Calculated properties

Mg3Ru2IrSn3 (P-62m) was studied in r²SCAN, where its interband ε2 (0.5 eV) equals 55, its interband ε2 (0.75 eV) equals 61, its interband ε2 (1 eV) equals 32, its interband ε2 (1.25 eV) equals 16, its interband ε2 (1.5 eV) equals 17 and its interband ε2 (2 eV) equals 14.
Within HSE06, BiHgN (P-1, No. 2) is found to have a theoretical band gap with spin-orbit coupling of 0.00 eV.
Within r²SCAN, SrAu9Bi2 (R-3m, No. 166) is found to have a quadrupole coupling size (Bi) of 105 MHz and a highest NQR line (Bi) of 17.5 MHz.
RhPdCuGe (F-43m, No. 216) was studied in r²SCAN (remark: elastically unstable), where its density equals 10.7 g/cm³.